ordered Hf0.5Zr1.5Se3 (space group No. 12), (10-1) slab by r2SCAN -> surface formation energy 0.43 J/m^2
ZnSO4·H2O (space group No. 15), (011) slab by r2SCAN+rVV10 -> surface formation energy 0.54 J/m^2
pyrophanite (manganese(II) titanate), (10-14) slab by r2SCAN+U -> surface formation energy 0.98 J/m^2
ordered AgIn0.5Ga0.5TeSe (space group No. 5) by r2SCAN+rVV10 -> bulk modulus B 50 GPa
TaPt3 (space group Pmmn), (011) surface by r2SCAN -> surface formation energy 2.40 J/m^2
CoC4H2O4·3H2O (space group No. 9) by HSE06 -> calculated band gap 4.02 eV
Cs2CdSnTe4 (space group I-42m) by r2SCAN+rVV10 -> modulus of rigidity (G) 11 GPa, E 27 GPa
Mn2B3 (space group Cmcm) by r2SCAN -> bulk modulus B 171 GPa